First-principles data

AuAg3 (space group Fmmm) was studied in BEEF-vdW, where its DOS near E_F (about ±0.4 eV) equals 0.274 states/eV per atom.

Ga3AlSb3As (space group Cm) was studied in PET-OMAD-S (machine-learned potential), where its Debye temperature derived from elastic moduli equals 263.0 K.

Within DFT (LDA), BaCF (space group C2/m) (remark: doubtful: it includes the strain energy of another functional's geometry) is found to have a formation enthalpy of -1.92 eV atom⁻¹.

Within r2SCAN+rVV10, ScIn2N3 (space group P-3m1) ((0001) plane strained biaxially by -1.5%) is found to have an E(ε) − E(0) of 8.292 meV atom⁻¹ and a half-trace of the in-plane stress tensor (compression negative) of -7.076 GPa.

Within HSE12, SrNiAuAg (space group R3m) is found to have a lowest ω_opt(Γ) (< 0 if imaginary) of 64.06 cm⁻¹.

Ti2WNbC4 (space group P4mm) was studied in hybrid DFT (HSE06), where its volume per atom equals 10.3 Å³/atom.

HgZn4Te4S (space group I-4) was studied in hybrid DFT (HSE06) (remark: without LO-TO splitting), where its highest optical phonon frequency at Γ equals 274 cm⁻¹.

NbZn6Sn (space group P4/mmm) was studied in DFT (PBEsol), where its volume per atom equals 16.0 Å³/atom.

γ-Ge3N4 (space group Fd-3m) (at p = 10 GPa) was studied in hybrid DFT (HSE06), where its calculated minimum vertical band gap equals 3.654 eV.

Within hybrid DFT (HSE06), ZrScAg8 (space group P4/m) is found to have a DOS near E_F (about ±0.2 eV) of 0.194 states/eV per atom.

Li2PbS3 (space group Imm2) was studied in DFT (PBEsol), where its calculated band-gap energy equals 0.94 eV.

Within DFT (r2SCAN), stannite CuZn2GaSe4 (space group I-42m) (remark: without LO-TO splitting) is found to have a highest optical phonon frequency at Γ of 242 cm⁻¹.